Calculations on Zr3Se2Te4 [P-3m1] (-2.25% biaxial strain in the (0001) plane, other dimensions held) with SOGGA yield an average DOS within approximately ±0.2 eV of the Fermi level of 0.310 states/eV per atom.
With mBEEF, we obtain for Ti4CoHg [P4/mmm, #123] an average DOS within approximately ±0.2 eV of the Fermi level of 0.620 states/eV per atom, a near-E_F spin polarization of 2.74 % and a maximum local spin moment of 1.235 μ_B.